Calculated properties

Q: What does r2SCAN+rVV10 give for cubic Al (100) on a cubic RbI (100) substrate?
A: The shortest distance across is 3.33 Å and the interface dipole is 0.632 eV.

Task: estimate the r2SCAN+rVV10 result for Im-3m Fe(100) on P42/mnm GeO2(100).
Answer: shortest distance across 1.94 Å and interface dipole -1.87 eV

Q: What does r2SCAN+rVV10 give for I41md NbAs(001) on Fm-3m CdO(100), fit 2?
A: The shortest distance across is 1.94 Å and the interface dipole is 1.00 eV.

Task: estimate the r2SCAN+rVV10 result for orthorhombic Ga (111) on a cubic C (110) substrate, coincidence cell 4.
Answer: shortest distance across 2.02 Å

Q: What does r2SCAN+rVV10 give for Fm-3m Ag(111) on R-3c GaF3(01-12), fit 4?
A: The shortest distance across is 2.46 Å and the interface dipole is -1.58 eV.

Task: estimate the r2SCAN+rVV10 result for orthorhombic BiTi8O7 (010) on a hexagonal PbI2 (0001) [4H polytype] substrate.
Answer: shortest distance across 3.17 Å and interface dipole -0.486 eV

Task: estimate the r2SCAN+rVV10 result for cubic Nb (100) on a rhombohedral InF3 (11-20) substrate.
Answer: shortest distance across 2.06 Å and interface dipole -2.98 eV

Q: What does r2SCAN+rVV10 give for hexagonal Zr2InN (0001) on a cubic BN (111)B substrate, coincidence cell 2?
A: The shortest distance across is 2.21 Å and the interface dipole is -0.711 eV.